Compound & Space group & Case & Theory & Remark & Result \\
\hline
Nb$_2$MoAlC$_2$ & P3m1 & - & r²SCAN+SOC & - & density of states within about 0.4 eV of the Fermi level 0.459 states/eV per atom \\
Sc$_3$Ru$_2$Cu & P4/mmm & point defect Ni$_{Ru}$, Ni doping level: 25% & TASK & - & density of states within about 0.4 eV of the Fermi level 0.507 states/eV per atom \\
V$_7$Rh & I4/mmm & - & DFT-r2SCAN & - & density of states within about 0.4 eV of the Fermi level 0.965 states/eV per atom \\
BaAu$_2$AgGa & I$\bar{4}$m2 & - & DFT-r2SCAN & - & lattice constant a 4.509 Å; lattice constant c 11.75 Å; density 9.854 g/cm³; mean distance to the nearest neighbour 2.879 Å; shortest distance between two atoms 2.729 Å \\
Y$_2$Au$_2$Bi & P4/mbm & (100) slab, thickness t = 3.9 Å & DFT-HSE06 & - & calculated band gap 0.0 eV \\
Li$_2$TeI$_6$ & - & neutral point defect v$_{Te}$ in a sheet, 63-atom supercell, elemental reference states & MACE-MPA-0 (machine-learned potential) & - & formation energy 3.2 eV \\
ZrPd2Si2 & I4/mmm & - & DFT-r2SCAN & - & lattice constant a 3.931 Å; lattice constant c 10.22 Å \\
NbO-type tungsten mononitride & - & - & MS2 & - & density of states within about 0.4 eV of the Fermi level 0.288 states/eV per atom \\
Fr$_4$RbBr$_5$ & Immm & (001) slab, thickness t = 12.8 Å & DFT-PBEsol & - & calculated smallest direct gap 3.445 eV \\
Tl4Cr2F2I3Cl3 & C2 & - & DFT-r2SCAN & - & hole mass (harmonic mean over directions) 1.829 m_e; largest spin moment on one atom 3.320 μB; energy of mixing from Tl2CrFCl3 and Tl2CrFI3 in the Immm structure -6.534 meV/atom \\
LaCu2Al3 & P6/mmm & neutral Al-on-Cu antisite, 72-atom cell & DFT-r2SCAN & - & density of states within about 0.4 eV of the Fermi level 0.288 states/eV per atom \\
Ta3B2 & P4/mbm & S substituting for B, 1 in 12 & vdW-DF3-opt1 & doubtful: it includes the strain energy of another functional's geometry & substitution energy 0.5 eV \\